First-principles data

With HSE06-D3(BJ)//r2SCAN+rVV10, we obtain for the reaction O-H* + SnMe4 → O-SnMe3* + CH4 (first ligand exchange) on α-cristobalite SiO2(101) slab with 4.9 single Si–OH groups per square nanometer of surface (1.63 nm² surface cell) (remark: not checked against measurements) a reactant adsorption energy (negative if bound) of -0.55 eV, a reaction energy from separated reactants to separated products of -1.31 eV, an energy of reaction with all products still adsorbed, relative to the isolated reactants of -1.47 eV and a gaseous product desorption energy of 0.16 eV.